Task: estimate the r²SCAN result for the (021) surface of Zr3Ni (Pnma) (no spin).
Answer: work function φ 3.57 eV

Q: What does r²SCAN+D4 give for W<sub>8</sub>Sb<sub>3</sub>As<sub>3</sub>Se<sub>16</sub> (P3)?
A: The magnetic moment per atom is 0.00 μB/atom.

Q: What does r²SCAN give for the RuPt(102) surface (P4/mmm)?
A: The γ<sub>surf</sub> is 2.45 J m-2.

Q: What does r²SCAN give for Nb<sub>4</sub>CrSi<sub>3</sub> (I4/mcm)?
A: The bulk elastic modulus is 187 GPa.